- HfZr3O8 (space group I-42m): GGA-PBE lattice constant a 5.111 Å, lattice constant c 10.54 Å, density 7.000 g/cm³, mean distance to the nearest neighbour 2.072 Å
- orthorhombic Al4Ni2W3 (space group #21), at a pressure of 2.5 GPa: GGA-PBEsol lattice constant a 4.693 Å, lattice constant b 8.019 Å, lattice constant c 6.644 Å, density 10.32 g/cm³, mean distance to the nearest neighbour 2.522 Å, shortest distance from W to its first shell of neighbours 2.492 Å
- Na2HPO4 (space group P21), +0.5% uniaxial strain along [010]: r2SCAN meta-GGA lattice constant a 5.358 Å, lattice constant b 6.849 Å, lattice constant c 5.426 Å, density 2.635 g/cm³, mean distance to the nearest neighbour 1.589 Å, shortest distance from Na to its first shell of neighbours 2.274 Å; vs experiment: unstrained Na2HPO4 (nahpolite, P21/m): density = 2.58 g/cm³
- CuAl7 (space group C2/m), at 1.5 GPa: GGA-PBEsol lattice constant a 9.644 Å, lattice constant b 5.588 Å, lattice constant c 4.782 Å, density 3.447 g/cm³, mean distance to the nearest neighbour 2.738 Å, shortest distance from Cu to its first shell of neighbours 2.720 Å